Calculated properties

We ran r²SCAN+rVV10 on the reaction HfCp2Me2 → Hf(C5H5)2Me* + Me* (HfCp2Me2 = bis(cyclopentadienyl)dimethylhafnium) at a full inhibitor layer of aniline (bound by aniline → C6H6N* + ½ H2; 2.7 per nm²), less one molecule per cell, on bare W(110) surface (1.48 nm² cell) (remark: not checked against measurements; a lower path may exist) and found that its transition-state energy (relative to the separated reactants) is -0.06 eV and its activation barrier (from the adsorbed state) is 1.03 eV.
We ran rev-vdW-DF2//r²SCAN+rVV10 on the reaction [C6H6N]* + Mo(MeCp)(CO)2(NO) → [C6H6N]Mo(MeCp)(CO)(NO)* + CO (Mo(MeCp)(CO)2(NO) = dicarbonyl(methylcyclopentadienyl)(nitrosyl)molybdenum) at a full inhibitor layer of aniline (bound by aniline → C6H6N* + ½ H2; 4.5 per nm²), less one molecule per cell, on clean (100)-oriented TiN surface (1.78 nm² cell) (remark: not checked against measurements; from a constrained structure, not a true saddle) and found that its transition-state energy (relative to the separated reactants) is 1.18 eV.